- Y₃PtZn₂ (#164): PET-OMat-S (machine-learned potential) elastic constant C44 27.01 GPa, Poisson's ratio (Hill average) 0.327, longitudinal speed of sound in a polycrystal 3.926 km/s, transverse speed of sound in a polycrystal 1.990 km/s, elastic Debye temperature 236.3 K
- MgCd₂Hg₃Te₆ (#156): PET-MAD-S 1.6+D3(BJ) (machine-learned potential) elastic constant C44 9.10 GPa, Poisson's ratio (Hill average) 0.382, longitudinal speed of sound in a polycrystal 2.885 km/s, transverse speed of sound in a polycrystal 1.263 km/s, elastic Debye temperature 130.5 K
- ordered Mg₀.₇₅Zn₀.₂₅Se (#166): PET-OMAD-S (machine-learned potential) elastic constant C44 38.34 GPa, Poisson's ratio (Hill average) 0.263, longitudinal speed of sound in a polycrystal 4.939 km/s, transverse speed of sound in a polycrystal 2.801 km/s, elastic Debye temperature 343.1 K
- GeSi₁₁ (#115): PET-OMat-S (machine-learned potential) elastic constant C44 70.56 GPa, Poisson's ratio (Hill average) 0.217, Vickers hardness (empirical estimate) 8.921 GPa, longitudinal speed of sound in a polycrystal 7.995 km/s, transverse speed of sound in a polycrystal 4.807 km/s, elastic Debye temperature 577.0 K
- VFeP (#194): PET-OMat-S (machine-learned potential) elastic constant C44 13.79 GPa, Poisson's ratio (Hill average) 0.434, longitudinal speed of sound in a polycrystal 6.254 km/s, transverse speed of sound in a polycrystal 2.137 km/s, elastic Debye temperature 322.4 K
- Zr₂Pt₂GeSi (#160): PET-OMat-S (machine-learned potential) elastic constant C44 56.79 GPa, Poisson's ratio (Hill average) 0.321, longitudinal speed of sound in a polycrystal 4.944 km/s, transverse speed of sound in a polycrystal 2.540 km/s, elastic Debye temperature 314.5 K
- LiAg₄H₅ (#87): SevenNet-l3i5 (machine-learned potential) elastic constant C44 24.11 GPa, Poisson's ratio (Hill average) 0.408, longitudinal speed of sound in a polycrystal 3.660 km/s, transverse speed of sound in a polycrystal 1.444 km/s, elastic Debye temperature 220.6 K
- wurtzite AlAs (P63mc): DFT-r2SCAN elastic constant C44 36.04 GPa, highest zone-centre vibration of the computed cell 368.1 cm⁻¹, Poisson's ratio (Hill average) 0.259, longitudinal speed of sound in a polycrystal 6.040 km/s, transverse speed of sound in a polycrystal 3.447 km/s, elastic Debye temperature 401.7 K [lab value: AlAs (F-43m): longitudinal speed of sound 5.7 km/s (approximate, derived from GaAs/AlAs superlattice line frequencies with elastic model, along growth axis, Raman folded acoustic phonons), Debye temperature 416 K (single crystal); AlAs (zincblende, F-43m): Poisson's ratio 0.3]
- Cd₅SSe₂Te₂ (#160): PET-OMAD-S+D3(BJ) (machine-learned potential) elastic constant C44 10.51 GPa, Poisson's ratio (Hill average) 0.381, longitudinal speed of sound in a polycrystal 3.464 km/s, transverse speed of sound in a polycrystal 1.519 km/s, elastic Debye temperature 166.8 K
- NbMo3C2N2 (P-3m1): MACE-MPA-0 (machine-learned potential) elastic constant C44 88.70 GPa, Poisson's ratio (Hill average) 0.350, longitudinal speed of sound in a polycrystal 7.752 km/s, transverse speed of sound in a polycrystal 3.720 km/s, elastic Debye temperature 567.9 K
- Ta₂RhRu (#123): PET-OMat-S (machine-learned potential) elastic constant C44 59.52 GPa, Poisson's ratio (Hill average) 0.380, longitudinal speed of sound in a polycrystal 4.650 km/s, transverse speed of sound in a polycrystal 2.045 km/s, elastic Debye temperature 272.5 K
- CaY₂Pt₃ (#123): MACE-MPA-0 (machine-learned potential) elastic constant C44 33.63 GPa, Poisson's ratio (Hill average) 0.314, longitudinal speed of sound in a polycrystal 3.510 km/s, transverse speed of sound in a polycrystal 1.826 km/s, elastic Debye temperature 218.5 K
- K₂CdSiTe₄ (#121): PET-MAD-S 1.6 (machine-learned potential) elastic constant C44 9.27 GPa, Poisson's ratio (Hill average) 0.259, longitudinal speed of sound in a polycrystal 2.768 km/s, transverse speed of sound in a polycrystal 1.579 km/s, elastic Debye temperature 162.5 K
- MgSi4 (I4/m): MACE-MPA-0 (machine-learned potential) elastic constant C44 26.58 GPa, Poisson's ratio (Hill average) 0.416, longitudinal speed of sound in a polycrystal 5.517 km/s, transverse speed of sound in a polycrystal 2.089 km/s, elastic Debye temperature 281.5 K
- SrGaPO (#156): MACE-MPA-0 (machine-learned potential) elastic constant C44 33.18 GPa, Poisson's ratio (Hill average) 0.270, longitudinal speed of sound in a polycrystal 4.736 km/s, transverse speed of sound in a polycrystal 2.659 km/s, elastic Debye temperature 326.8 K
- Ag2AlBSe4 (I-4): PET-OMAD-S (machine-learned potential) elastic constant C44 14.23 GPa, Poisson's ratio (Hill average) 0.385, longitudinal speed of sound in a polycrystal 4.069 km/s, transverse speed of sound in a polycrystal 1.759 km/s, elastic Debye temperature 213.4 K
- YNi₂Zn (#194): SevenNet-0 (machine-learned potential) elastic constant C44 36.50 GPa, Poisson's ratio (Hill average) 0.369, longitudinal speed of sound in a polycrystal 4.462 km/s, transverse speed of sound in a polycrystal 2.030 km/s, elastic Debye temperature 268.8 K
- SrRuTeO6 (P312): DFT-PBEsol elastic constant C44 40.93 GPa, largest spin moment on one atom 1.232 μB, Poisson's ratio (Hill average) 0.307, longitudinal speed of sound in a polycrystal 5.441 km/s, transverse speed of sound in a polycrystal 2.873 km/s, elastic Debye temperature 395.9 K
- MoCuAl2 (P4/mmm): PET-OMat-S (machine-learned potential) elastic constant C44 101.8 GPa, Poisson's ratio (Hill average) 0.279, longitudinal speed of sound in a polycrystal 6.290 km/s, transverse speed of sound in a polycrystal 3.484 km/s, elastic Debye temperature 478.0 K
- Ba₂TlNbO₆ (#87): SevenNet-0 (machine-learned potential) elastic constant C44 25.32 GPa, Poisson's ratio (Hill average) 0.367, longitudinal speed of sound in a polycrystal 4.775 km/s, transverse speed of sound in a polycrystal 2.187 km/s, elastic Debye temperature 293.8 K
- In₆GaAlSb₈ (#160): PET-OMAD-S (machine-learned potential) elastic constant C44 18.91 GPa, Poisson's ratio (Hill average) 0.282, Vickers hardness (empirical estimate) 3.258 GPa, longitudinal speed of sound in a polycrystal 3.593 km/s, transverse speed of sound in a polycrystal 1.978 km/s, elastic Debye temperature 204.4 K
- In₆PAs₄Sb (#156): PET-OMat-S (machine-learned potential) elastic constant C44 18.38 GPa, Poisson's ratio (Hill average) 0.293, Vickers hardness (empirical estimate) 3.355 GPa, longitudinal speed of sound in a polycrystal 3.809 km/s, transverse speed of sound in a polycrystal 2.063 km/s, elastic Debye temperature 219.9 K
- CdIn₂HfO₆ (#146): MACE-MPA-0 (machine-learned potential) elastic constant C44 44.63 GPa, Poisson's ratio (Hill average) 0.343, longitudinal speed of sound in a polycrystal 5.287 km/s, transverse speed of sound in a polycrystal 2.588 km/s, elastic Debye temperature 364.5 K
- TiNiIrSn (#119): DFT-PBEsol elastic constant C44 79.92 GPa, largest spin moment on one atom 0.457 μB, Poisson's ratio (Hill average) 0.363, longitudinal speed of sound in a polycrystal 4.893 km/s, transverse speed of sound in a polycrystal 2.268 km/s, elastic Debye temperature 309.3 K